Crystal  Symmetry  Theory  Calculated bandgap energy [eV]
Li2Ba2Cd  Immm, No. 71  r2SCAN meta-GGA  0.00
NiTeSe  Cm, No. 8  r²SCAN+rVV10  0.00
YHfRu2  Fm-3m  r2SCAN meta-GGA  0.00
RbNa2YCl6  R3, No. 146  r²SCAN+rVV10  5.79